H trapped at a vacancy of Si in NbSi2 (P6222) was studied in PBEsol on rescaled r2SCAN geometries (remark: not checked against measurements), where its log10 of the vacancy concentration per host atom required to trap 50% of the H at 100 °C equals -12.2, its log10 of the vacancy concentration per host atom required to trap 50% of the H at 400 °C equals -7.0 and its log10 of the vacancy concentration per host atom required to trap 50% of the H at 800 °C equals -4.6.